Simulation summary

When interstitial H in wurtzite BeO (space group P63mc) (charge +1) is calculated with HSE (remark: its small supercell probably lowers the symmetry), the distance from H to O (the nearest O) is 0.96 Å, the distance from H to Be (the nearest Be) is 1.77 Å, the distance from H to Be (the 2nd to 3rd nearest Be) is 2.11 Å, the distance from H to Be (the 4th nearest Be) is 2.13 Å, the distance from H to O (the 2nd to 3rd nearest O) is 2.13 Å and the distance from H to O (the 4th nearest O) is 2.16 Å.
We ran HSE on a Hᵢ center in monoclinic ZrO₂ (space group P2₁/c) (charge +1) and found that its distance from H to O (the nearest O) is 0.91 Å, its stretching force constant between H and O (the nearest O) is 44.3 eV/Å², its distance from H to O (the 2nd nearest O) is 2.01 Å, its stretching force constant between H and O (the 2nd nearest O) is -0.9 eV/Å², its distance from H to O (the 3rd nearest O) is 2.26 Å and its stretching force constant between H and O (the 3rd nearest O) is -0.6 eV/Å².